Calculations on SeO2 [Pmc21] (+3% [010] uniaxial strain) with HSE06+D3 (remark: without LO-TO splitting) yield a highest phonon wavenumber at q = 0 (without LO–TO splitting) of 960 cm⁻¹.

With DFT-PBEsol, we obtain for YCuSnSe2S [Cc] (under biaxial strain of +2.4% in the (100) plane) (remark: without LO-TO splitting) a highest phonon wavenumber at q = 0 (without LO–TO splitting) of 260 cm⁻¹.

Calculations on NbVN2 [P-6] with DFT-PBEsol (remark: without LO-TO splitting) yield a highest phonon wavenumber at q = 0 (without LO–TO splitting) of 664 cm⁻¹.

With PET-OMAD-S (machine-learned potential), we obtain for AuAlS2 [I-42d] (remark: without LO-TO splitting) a highest phonon wavenumber at q = 0 (without LO–TO splitting) of 434 cm⁻¹.

Calculations on Ta4Mo [R-3m] (+0.75% [11-20] uniaxial strain) with EAM (force field) (remark: without LO-TO splitting) yield a highest phonon wavenumber at q = 0 (without LO–TO splitting) of 186 cm⁻¹.

With PET-OMAD-S (machine-learned potential), we obtain for Cd3HgTe4 [P-4m2] (remark: without LO-TO splitting) a highest phonon wavenumber at q = 0 (without LO–TO splitting) of 154 cm⁻¹.

Calculations on MgTaCo2 [P4/mmm] (under biaxial strain of +1.6% in the (001) plane) with DFT-HSE06 (remark: doubtful; without LO-TO splitting) yield a highest phonon wavenumber at q = 0 (without LO–TO splitting) of 270 cm⁻¹.

Calculations on Al2PAs [P3m1] (at 0.5 GPa) with DFT-r2SCAN (remark: without LO-TO splitting) yield a highest phonon wavenumber at q = 0 (without LO–TO splitting) of 422 cm⁻¹.

Calculations on Mg2SnS3O [Cm] (shear strain of +3.6% between the [001] and [010] directions) with DFT-PBEsol (remark: without LO-TO splitting) yield a highest phonon wavenumber at q = 0 (without LO–TO splitting) of 557 cm⁻¹.

With DFT-PBEsol, we obtain for Ti6PdSb2 [P-62m] (remark: without LO-TO splitting) a highest phonon wavenumber at q = 0 (without LO–TO splitting) of 287 cm⁻¹.

Calculations on AgHg2GaS4 [I-42m] (+2% biaxial strain in the (001) plane, other dimensions held) with PET-OMat-S (machine-learned potential) (remark: without LO-TO splitting) yield a highest phonon wavenumber at q = 0 (without LO–TO splitting) of 291 cm⁻¹.

With DFT-PBEsol, we obtain for CdMg3S3Se [R3m] (remark: without LO-TO splitting) a highest phonon wavenumber at q = 0 (without LO–TO splitting) of 374 cm⁻¹.

With DFT-r2SCAN, we obtain for Ag2CdSnTe4 [I-42m] (remark: without LO-TO splitting) a highest phonon wavenumber at q = 0 (without LO–TO splitting) of 182 cm⁻¹.

With DFT-PBEsol, we obtain for W2Nb2CN3 [Amm2] (remark: without LO-TO splitting) a highest phonon wavenumber at q = 0 (without LO–TO splitting) of 665 cm⁻¹.

Calculations on AgPtAs [F-43m] with DFT-r2SCAN (remark: without LO-TO splitting) yield a highest phonon wavenumber at q = 0 (without LO–TO splitting) of 166 cm⁻¹.

With DFT-HSE06, we obtain for NiAs-type ScTe (uniaxial ε_[11-20] = +3%, ε⊥ = 0) (remark: without LO-TO splitting) a highest phonon wavenumber at q = 0 (without LO–TO splitting) of 204 cm⁻¹.